* BN2Sc [P-3m1, trigonal]: r2SCAN calculated smallest direct gap 0.487 eV
* Ni-Pt-Al compound NiPtAl12 [P-1, triclinic]: PBEsol density of states within about 0.4 eV of the Fermi level 0.349 states/eV per atom
* Co-Pt-Al compound Co2PtAl3 [P4/mmm, tetragonal]: LDA elastic constant C33 265.8 GPa, elastic constant C44 121.6 GPa, Poisson's ratio (Hill average) 0.283, longitudinal speed of sound in a polycrystal 6.169 km/s, transverse speed of sound in a polycrystal 3.394 km/s, elastic Debye temperature 492.1 K
* V3NbMn2 [P4/mmm]: r2SCAN bulk modulus 221 GPa
* gallium aluminum nitride (Ga5Al2N7) [Imm2, orthorhombic], Imm2 ordering, 29% unlike pairs: SOGGA mean electron mass 0.20 m_e
* C8MoSi3Ta4 [P3m1, trigonal]: WC (remark: doubtful: it includes the strain energy of another functional's geometry) energy of formation 0.1 eV/atom
* ZrNb2Al4 [I4/mmm]: HSE06 calculated band gap 0.0 eV
* Mo-Al-Sn compound Mo4AlSn [I422, tetragonal]: PBEsol bulk modulus 175 GPa
* CGe2Si11 [Imm2, orthorhombic], at p = 12 GPa: MS2 calculated band gap 0.0 eV
* molybdenum ruthenium germanide (MoRu3Ge4) [R3, rhombohedral]: PBEsol density of states within about 0.2 eV of the Fermi level 0.724 states/eV per atom
* barium titanium lead oxide (BaTiPb2O6) [F-43m, cubic]: HSE06 calculated band gap 3.2 eV
* PtS6Se2Zr3 [P3m1, trigonal]: HSE06+D3 calculated band gap 1.0 eV
* Pt-Ag compound Pt5Ag4 [I4/mmm, tetragonal]: PET-OMat-S (machine-learned potential) energy of formation 0.0 eV/atom
* Lu4ScGa5 [P4/mmm]: r2SCAN density of states within about 0.2 eV of the Fermi level 0.423 states/eV per atom
* Cr3NbHf2N6 [P3m1], at 10 GPa: PBEsol lattice constant a 3.045 Å, lattice constant c 14.16 Å, density 10.08 g/cm³, mean distance to the nearest neighbour 2.091 Å, shortest distance from Nb to its first shell of neighbours 2.178 Å, longest distance from Nb to its first shell of neighbours 2.183 Å
* As2Fe3O8 [P-1, triclinic], +2% (001) biaxial strain: PBEsol density of states within about 0.4 eV of the Fermi level 0.535 states/eV per atom, spin polarisation near the Fermi level -98.35 %, largest spin moment on one atom 3.445 μB, energy relative to the unstrained cell 4.952 meV/atom, mean in-plane stress, positive in tension 3.182 GPa
* Ga3InN3Sb [Cm, monoclinic], +1.2% (001) biaxial strain: PBEsol volume 19 Å³/atom
* hafnium tin platinum sulfide (HfSnPt2S8) [P2/m, monoclinic]: HSE06+D3(BJ) calculated smallest direct gap 1.712 eV
* V-Ru-Fe compound V3Ru2Fe2 [C2/m, monoclinic], parallel magnetic moments: rVV10 largest spin moment on one atom 1.859 μB
* calcium platinum phosphide (CaPtP6) [C2/m, monoclinic], at the lattice parameters of SrPtP6: PBEsol bulk modulus 40 GPa
* Y8C2BiP3 [Amm2]: PET-OMat-S (machine-learned potential) energy of formation -0.8 eV/atom
* Cu-In-Sn compound Cu6InSn [P-6m2, hexagonal], -0.75% (0001) biaxial strain: PBEsol volume 14 Å³/atom
* BaY2O2 [I4/mmm]: SevenNet-l3i5 (machine-learned potential) (remark: doubtful: it relaxed to a cell whose proportions differ from the given one's by over 8%) lowest optical phonon at the zone centre (negative if imaginary) 62.34 cm⁻¹
* Ba2CuF6 [I4/mmm]: r2SCAN lattice constant a 4.170 Å, lattice constant c 15.39 Å, density 5.612 g/cm³, mean distance to the nearest neighbour 2.243 Å